First-principles data

surface product of Mo(NMe2)4 + O-H* → O-Mo(NMe2)3* + NHMe2 on a-TiO<sub>2</sub> with 4.1 OH sites per square nanometer, reaction Mo(NMe2)3* + H2 → MoH(NMe2)2* + HNMe2, 1.46 nm² cell; r2SCAN+rVV10 (remark: one patch of a glass that a learned potential made; the precursor's own reaction is doubtful); H-N distance at the transition state (a bond that the reaction forms) 1.32 Å; Mo-H distance at the transition state (a bond that the reaction forms) 1.88 Å; H-H distance at the transition state (a bond that the reaction breaks) 1.06 Å; Mo-N distance at the transition state (a bond that the reaction breaks) 2.07 Å; lower bound on the transition state's imaginary frequency 1146 cm-1; zero-point correction to the transition-state energy (relative to the separated reactants) 0.14 eV
bare (100) face of TiN, reaction Cu(dmap)2 → C10H23CuN2O2* + H* (by C-H scission, with the H going to the surface's N; Cu(dmap)2 = bis(1-dimethylamino-2-propoxo)copper), 1.78 nm² cell; r2SCAN+rVV10; H-N distance at the transition state (a bond that the reaction forms) 1.20 Å; C-H distance at the transition state (a bond that the reaction breaks) 1.57 Å; lower bound on the transition state's imaginary frequency 879 cm-1
disordered RuO2 layer on Ru(0001), with 3.8 OH per nm² (a model of ruthenium's native oxide), carrying the product of O-H* + Mo(NMe2)4 → O-Mo(NMe2)3* + HNMe2, reaction Mo(NMe2)3* + H2 → MoH(NMe2)2* + HNMe2, 1.57 nm² cell; r2SCAN+rVV10 (remark: one patch of a glass that a learned potential made; the precursor's own reaction is doubtful); H-N distance at the transition state (a bond that the reaction forms) 1.40 Å; Mo-H distance at the transition state (a bond that the reaction forms) 1.94 Å; H-H distance at the transition state (a bond that the reaction breaks) 0.93 Å; Mo-N distance at the transition state (a bond that the reaction breaks) 2.11 Å; lower bound on the transition state's imaginary frequency 1072 cm-1; zero-point correction to the transition-state energy (relative to the separated reactants) 0.11 eV